Simulation summary

Task: estimate the r2SCAN result for lanthanum dicyanamide (space group Cmcm).
Answer: G 13.6 GPa, Young's modulus (Y) 35.3 GPa, Poisson's ratio σ 0.30, crystallographic density D<sub>x</sub> 2.31 g/cm3, bulk modulus (K) 20.7 GPa and universal elastic anisotropy (A<sub>U</sub>) 2.9

Task: estimate the r2SCAN+rVV10 result for ordered SnTe<sub>0.5</sub>Se<sub>1.5</sub> (space group Pmn2<sub>1</sub>).
Answer: elastic tensor component C<sub>11</sub> 96.7 GPa, elastic tensor component C<sub>12</sub> 30.6 GPa, elastic tensor component C<sub>13</sub> 13.7 GPa, elastic tensor component C<sub>22</sub> 101 GPa, elastic tensor component C<sub>23</sub> 14.0 GPa and elastic tensor component C<sub>33</sub> 26.3 GPa

Q: What does r2SCAN give for Ca<sub>3</sub>NSi (space group Pm-3m)?
A: The V<sub>zz</sub>(Ca) is -9.21 ×10²¹ V/m², the quadrupole asymmetry parameter for calcium is 0.00, the Ca quadrupolar coupling constant C<sub>Q</sub> (absolute value) is 9.09 MHz, the frequency of the uppermost Ca NQR line is 1.95 MHz, the V<sub>zz</sub>(Si) is 0.00 ×10²¹ V/m² and the V<sub>zz</sub>(N) is 0.00 ×10²¹ V/m².

Q: What does r2SCAN give for Ge<sub>3</sub>SSc<sub>5</sub> (space group P6<sub>3</sub>/mcm)?
A: The S quadrupolar coupling constant C<sub>Q</sub> (absolute value) is 3.12 MHz and the frequency of the uppermost S NQR line is 1.56 MHz.

Q: What does r2SCAN give for Y2ScInC (space group P4/mmm)?
A: The closest Sc–C contact distance is 2.29 Å, the closest Y–C contact distance is 2.46 Å and the closest Y–In contact distance is 3.36 Å.

Q: What does r2SCAN+U give for Fe4(PO4)3 (space group Cc)?
A: The mean Bader charge on iron atoms is 1.65 e, the mean Bader charge on phosphorus atoms is 3.88 e and the mean Bader charge on oxygen atoms is -1.52 e.

Task: estimate the r2SCAN+U result for Bi2MnPd3O8 (space group P-1).
Answer: Pd 4d orbital occupancy per atom 8.5, E<sub>F</sub>-referenced center of mass of the occupied Pd 4d partial DOS -3.11 eV, O 2p orbital occupancy per atom 4.9 and E<sub>F</sub>-referenced center of mass of the occupied O 2p partial DOS -4.34 eV

Task: estimate the r2SCAN+rVV10 result for C<sub>8</sub>H<sub>7</sub>NO<sub>4</sub>S (space group P-1).
Answer: elastic tensor component C<sub>24</sub> -13.2 GPa, elastic tensor component C<sub>25</sub> 4.4 GPa, elastic tensor component C<sub>26</sub> -0.6 GPa, elastic tensor component C<sub>34</sub> -9.3 GPa, elastic tensor component C<sub>35</sub> 8.1 GPa and elastic tensor component C<sub>36</sub> -2.4 GPa

Q: What does r2SCAN+U shifted to the HSE06 gap give for AgCoO<sub>8</sub>S<sub>2</sub> (space group P-1)?
A: The calculated onset energy in excess of the band gap E<sub>g</sub> is 0.01 eV, the photon energy hν at the 10 per micron onset of direct absorption is 2.45 eV, the direct optical absorption coefficient α at λ = 589 nm is 0.00 per μm and the theoretical maximum power conversion efficiency of a 0.5 μm thick solar cell from direct absorption is 19.6 %.

Task: estimate the r2SCAN+U shifted to the HSE06 gap result for NaMoH2F8 (space group Cccm).
Answer: refractive index at 589 nm for light polarized along a 1.51, refractive index along the b axis at 589 nm 1.54 and index of refraction for c-polarized light (589 nm) 1.53

Q: What does r2SCAN give for Co<sub>5</sub>Pd (space group C2/m)?
A: The V<sub>zz</sub>(Pd) is 1.95 ×10²¹ V/m², the quadrupole asymmetry parameter for palladium is 0.85, the Pd quadrupolar coupling constant C<sub>Q</sub> (absolute value) is 31.1 MHz and the frequency of the uppermost Pd NQR line is 8.44 MHz.

Q: What does r2SCAN+rVV10 give for ordered HgTe<sub>0.5</sub>S<sub>0.5</sub> (space group P-4m2)?
A: The small-sphere absorption in water over the 400–700 nm range is 10 μm²/μm³ and the small-sphere absorption in water over the 700–1350 nm range is 3.1 μm²/μm³.

Q: What does r2SCAN give for Au<sub>3</sub>Ba<sub>2</sub>GaZn<sub>4</sub> (space group P-4m2)?
A: The D(E<sub>F</sub>) with spin-orbit interaction is 0.45 per eV per atom.

Task: estimate the r2SCAN result for GaLa<sub>2</sub>P<sub>3</sub>Rh<sub>4</sub> (space group P-4m2).
Answer: small-sphere absorption in water over the 400–700 nm range 17 μm²/μm³ and small-sphere absorption in water over the 700–1350 nm range 6.6 μm²/μm³

Task: estimate the r2SCAN+U result for vanadium dioxide (space group Pbca).
Answer: effective density of states for holes at T = 300 K 6.1e+19 cm^-3, energy offset ΔE to the next same-spin valence band 0.03 eV and E<sub>VBM</sub> − E<sub>VBM</sub>(opposite spin) 1.74 eV

Q: What does r2SCAN give for AgLa<sub>12</sub>Ni<sub>6</sub> (space group Im-3)?
A: The formation enthalpy is -0.23 eV per atom.

Task: estimate the r2SCAN+U+rVV10 result for KWCl6 (space group C2/c).
Answer: m*<sub>DOS</sub> (electrons) 3.3 m_e, N<sub>c</sub> at 300 K 1.5e+20 cm^-3, separation between the lowest conduction band and the next one of the same spin 0.12 eV, m<sub>h</sub> 15 m_e, effective hole mass for density of states calculations 13 m_e and effective density of states for holes at T = 300 K 1.2e+21 cm^-3

Q: What does r2SCAN give for ordered Mg<sub>2</sub>PtGa<sub>0.5</sub>Al<sub>0.5</sub> (space group P-6m2) (remark: metallic, and in good metals electrons carry most of the heat)?
A: The B/G is 1.77, the longitudinal elastic wave velocity (v<sub>l</sub>) is 4.99 km/s, the transverse speed of sound is 2.83 km/s, the average sound velocity is 3.14 km/s, the Debye temperature θ<sub>D</sub> is 359 K and the minimum phonon thermal conductivity is 0.87 W/(m·K).

Q: What does r2SCAN give for FrBi(SO4)2 (space group R-3)?
A: The effective mass of electrons is 0.95 m_e.

Task: estimate the r2SCAN result for Ca<sub>3</sub>Ga<sub>4</sub>Zn<sub>7</sub> (space group C2/m).
Answer: imaginary part of the dielectric constant due to interband transitions at 0.5 eV 53, imaginary part of the dielectric constant due to interband transitions at 0.75 eV 46, imaginary part of the dielectric constant due to interband transitions at 1 eV 42, imaginary part of the dielectric constant due to interband transitions at 1.25 eV 41, imaginary part of the dielectric constant due to interband transitions at 1.5 eV 38 and imaginary part of the dielectric constant due to interband transitions at 2 eV 24

Q: What does r2SCAN give for O<sub>7</sub>TaY<sub>3</sub> (space group Cmcm)?
A: The m*<sub>DOS</sub> (electrons) is 4.4 m_e, the N<sub>c</sub> at 300 K is 2.3e+20 cm^-3, the spacing of the two lowest CBs is 0.00 eV, the m<sub>h</sub> is 1.8 m_e, the effective hole mass for density of states calculations is 2.0 m_e and the effective density of states for holes at T = 300 K is 7.2e+19 cm^-3.

Task: estimate the r2SCAN shifted to the HSE06 gap result for AgO<sub>5</sub>SeTl (space group C2/c).
Answer: calculated onset energy in excess of the band gap E<sub>g</sub> 0.17 eV, photon energy hν at the 10 per micron onset of direct absorption 4.15 eV, direct optical absorption coefficient α at λ = 589 nm 0.80 per μm and theoretical maximum power conversion efficiency of a 0.5 μm thick solar cell from direct absorption 16.7 %

Q: What does r2SCAN give for AuIrZr<sub>2</sub> (space group P4/mmm)?
A: The D(E<sub>F</sub>) is 0.84 per eV per atom.

Q: What does r2SCAN give for the 99Ru Mössbauer parameters of AgLa<sub>2</sub>Ru (space group P2/m)?
A: The Ru IS vs. Ru metal is 0.03 mm/s, the nuclear quadrupole coupling constant of ruthenium is -0.84 mm/s, the V<sub>zz</sub>(Ru) is -10.9 ×10²¹ V/m² and the quadrupole asymmetry parameter for ruthenium is 0.22.

Task: estimate the r2SCAN result for B<sub>2</sub>BeMg<sub>2</sub>Rh<sub>5</sub> (space group P4/mbm).
Answer: CIE L* 75, CIELAB red-green coordinate a* 4, yellowness (b*) 2 and CIELAB chroma C* 5

Q: What does r2SCAN give for AgCaZn<sub>10</sub> (space group Pmmm)?
A: The D(E<sub>F</sub>) is 0.31 per eV per atom.

Q: What does r2SCAN give for barium lanthanum indate (space group P2<sub>1</sub>/c)?
A: The elastic tensor component C<sub>11</sub> is 187 GPa, the elastic tensor component C<sub>12</sub> is 74.6 GPa, the elastic tensor component C<sub>13</sub> is 82.9 GPa, the elastic tensor component C<sub>22</sub> is 196 GPa, the elastic tensor component C<sub>23</sub> is 60.6 GPa and the elastic tensor component C<sub>33</sub> is 170 GPa.

Q: What does r2SCAN+rVV10 give for ordered CsI<sub>0.375</sub>Br<sub>0.625</sub> (space group R-3m)?
A: The atomic volume is 50.5 Å³/atom.

Q: What does r2SCAN+rVV10 give for As<sub>2</sub>GeLa<sub>6</sub>S<sub>3</sub> (space group C2/m)?
A: The imaginary part of the dielectric constant due to interband transitions at 3 eV is 7.1 and the imaginary part of the dielectric constant due to interband transitions at 5 eV is 7.0.

Task: estimate the r2SCAN result for HfSc<sub>2</sub>Zn (space group P4/mmm).
Answer: magnetic moment per atom 0.00 Bohr magnetons per atom

Task: estimate the r2SCAN result for Ba2MgAu4Sn3 (space group P-4m2).
Answer: λ at the reflectance dip 700 nm and R<sub>min</sub> at the reflectivity dip 51 %

Task: estimate the r2SCAN result for La<sub>2</sub>Pd<sub>5</sub>Zn<sub>12</sub> (space group R-3m).
Answer: real permittivity ε′ at 633 nm -10 and ε<sub>2</sub> at 633 nm 14